Within transition-state theory on optB88-vdW//r²SCAN+rVV10, the reaction [C5H7O2]* + Zr(NMe2)4 → NMe2* + [C5H7O2]Zr(NMe2)3* (Zr(NMe2)4 = tetrakis(dimethylamido)zirconium) at a full inhibitor layer of acetylacetone (enol) (bound by Hacac → C5H7O2* + ½ H2; 2.7 per nm²) on bare Cu(111) (1.48 nm² cell, gas at 10 Pa) (remark: not checked against measurements; a product has no bond to the surface, and might desorb; from a constrained structure, not a true saddle; with estimated vibrations) is found to have a log10 of the reverse rate constant in s⁻¹ (250 °C) of -1.7.
Within transition-state theory on rev-vdW-DF2//r²SCAN+rVV10, the reaction [CH3O3S]* + HfCp(NMe2)3 → NMe2* + [CH3O3S]Hf(C5H5)(NMe2)2* (HfCp(NMe2)3 = (cyclopentadienyl)tris(dimethylamido)hafnium) at a full inhibitor layer of methanesulfonic acid (bound by MeSO3H + OH* → CH3SO3* + H2O; 4.2 per nm²) on amorphous HfO2 surface bearing 6.7 OH groups per nm² (1.19 nm² cell, gas at 10 Pa) (remark: not checked against measurements; from a constrained structure, not a true saddle; in the adsorbed product the ligand only bridges to the surface; one patch of a glass that a learned potential made; other bonds change too; with estimated vibrations) is found to have a log10 of the reverse rate constant in s⁻¹ (250 °C) of -0.5.
Within transition-state theory on rev-vdW-DF2//r²SCAN+rVV10, the reaction N-H* + MoO2Br2 → N-MoO2Br* + HBr at a full inhibitor layer of acetylacetone (enol) (bound by Hacac + NH2* → C5H7O2* + NH3; 3.4 per nm²) on amorphous Si3N4 with 4.3 NH2 and 4.3 NH per nm² (1.16 nm² cell, gas at 10 Pa) (remark: not checked against measurements; a higher saddle may lie on the way; an unconfirmed saddle; its edge-sharing tetrahedra may be unusually reactive; one patch of a glass that a learned potential made; other bonds change too; the slab has a lower form; with estimated vibrations) is found to have a log10 of the reverse rate constant in s⁻¹ (400 °C) of 4.7.
Within transition-state theory on optB88-vdW//r²SCAN+rVV10, the reaction [C4H7O]* + MoOCl4 → Cl* + [C4H7O]MoOCl3* at a full inhibitor layer of butanal (bound by butanal → C4H7O* + ½ H2; 4.0 per nm²) on clean W(110) surface (1.48 nm² cell, gas at 10 Pa) (remark: not checked against measurements; from a constrained structure, not a true saddle; the top may be a constrained point on the way into the layer; with estimated vibrations) is found to have a log10 of the reverse rate constant in s⁻¹ (400 °C) of 9.2.
The reaction O-H* + PH3 → O-PH2* + H2 on amorphous Al2O3 surface bearing 7.2 OH groups per nm² (1.11 nm² cell, gas at 10 Pa) was studied in transition-state theory on optB88-vdW//r²SCAN+rVV10 (remark: r2SCAN+rVV10 missed its lab check on sticking probabilities; one patch of a glass that a learned potential made; other bonds change too; the slab has a lower form), where its log10 of the reverse rate constant in s⁻¹ (250 °C) equals -10.1 and its log10 of the reaction probability per collision (250 °C) equals -21.8.
The reaction Ru(dmpd)2 → C14H21Ru* + H* (by C-H scission; Ru(dmpd)2 = bis(2,4-dimethylpentadienyl)ruthenium) at a full inhibitor layer of butanethiol (bound by BuSH → C4H9S* + ½ H2; 5.7 per nm²), less one molecule per cell, on clean Ru(0001) surface (1.57 nm² cell, gas at 10 Pa) was studied in transition-state theory on optB88-vdW//r²SCAN+rVV10 (remark: not checked against measurements; a product has no bond to the surface, and might desorb; an unconfirmed saddle; with estimated vibrations), where its log10 of the reverse rate constant in s⁻¹ (250 °C) equals -4.7.
The reaction MoOF4 → MoOF3* + F* at a full inhibitor layer of acetylacetone (enol) (bound by Hacac → C5H7O2* + ½ H2; 3.3 per nm²) on clean Mo(110) surface (1.54 nm² cell, gas at 10 Pa) was studied in transition-state theory on r²SCAN+rVV10 (remark: not checked against measurements; each molecule is taken to wait as the bound ion; from a constrained structure, not a true saddle; other bonds change too; the top may be a constrained point on the way into the layer; with estimated vibrations), where its log10 of the reverse rate constant in s⁻¹ (400 °C) equals 3.1.
Within transition-state theory on rev-vdW-DF2//r²SCAN+rVV10, the reaction [C4H4N]* + Ru(tmm)(CO)3 → [C4H4N]Ru(tmm)(CO)2* + CO (Ru(tmm)(CO)3 = tricarbonyl(trimethylenemethane)ruthenium) at a full inhibitor layer of pyrrole (bound by pyrrole → C4H4N* + ½ H2; 3.9 per nm²) on clean TiN(100) (1.78 nm² cell, gas at 10 Pa) (remark: not checked against measurements; a higher saddle may lie on the way; from a constrained structure, not a true saddle; other bonds change too; with estimated vibrations) is found to have a log10 of the reverse rate constant in s⁻¹ (250 °C) of 3.5.